First-principles data

## NbNiAl2 in P4/mmm, substitutional Cd impurity at the Al site, substitution level 1/16
SevenNet-0 (machine-learned potential) results
ΔE_sub: 1.4 eV

## Sr2Pd4CuGe3 in C222, Au substituting for Pd (site 2 of 3), 1 in 12
PET-OMat-S (machine-learned potential) results
ΔE_sub: 0.6 eV

## hexagonal delafossite ScCuO2, substitutional Ir impurity at the Sc site, substitution level 1/8
DFT-r2SCAN results
ΔE_sub: 8.3 eV

## Pt2Al3 in P-3m1, substitutional Si impurity at the Pt site, substitution level 1/18
PET-OMAD-S (machine-learned potential) results
ΔE_sub: 3.3 eV

## NiCo2O4 in I4_1/amd, substitutional Pt impurity at the Ni site, substitution level 1/4
DFT-r2SCAN results
remark: doubtful: it includes the strain energy of another functional's geometry
ΔE_sub: 3.5 eV

## In5N3P2 in Cm, substitutional Sn impurity at the In site (site 3 of 5), substitution level 1/15
DFT-HSE06 results
ΔE_sub: 0.4 eV

## ZrTiPd in P4/nmm, substitutional Hf impurity at the Zr site, substitution level 1/8
DFT-r2SCAN results
ΔE_sub: -0.1 eV

## VMoO5 in Cm, Se substituting for O (next to 1 Mo), 1 in 20
rev-vdW-DF2 results
remark: doubtful: it includes the strain energy of another functional's geometry
ΔE_sub: 3.5 eV

## Pd5Sn in R32, substitutional Li impurity at the Pd site (next to 10 Pd and 2 Sn), substitution level 1/20
r2SCAN+SOC results
remark: doubtful: it includes the strain energy of another functional's geometry
ΔE_sub: -0.7 eV

## CsLaTe2 in R-3m, substitutional P impurity at the Te site, substitution level 1/14
DFT-r2SCAN results
ΔE_sub: 2.6 eV

## SrCl4 in P-1, substitutional I impurity at the Cl site (site 3 of 4), substitution level 1/24
DFT-HSE06 results
remark: doubtful: it includes the strain energy of another functional's geometry
ΔE_sub: -0.4 eV

## Ag3PS4 in Pmn2_1, substitutional Si impurity at the S site (site 2 of 3), substitution level 1/16
DFT-HSE06 results
ΔE_sub: 2.6 eV

## Sb4O5Cl2 in P2_1/c, substitutional F impurity at the Cl site, substitution level 1/8
SevenNet-0 (machine-learned potential) results
ΔE_sub: -1.7 eV

## Ga4NAs2Sb in I-42m, substitutional O impurity at the N site, substitution level 1/4
r2SCAN+D3(BJ)-ATM results
ΔE_sub: -1.3 eV

## Zr3Ta3Al2C4 in P3m1, substitutional Ge impurity at the Al site (next to 6 Al, 3 Ta and 3 Zr), substitution level 1/6
DFT-r2SCAN results
ΔE_sub: -0.3 eV

## Sc2AlN3 in Pmmn, substitutional Ga impurity at the Sc site (site 2 of 2), substitution level 1/16
DFT-HSE06 results
remark: doubtful: it includes the strain energy of another functional's geometry
ΔE_sub: 4.1 eV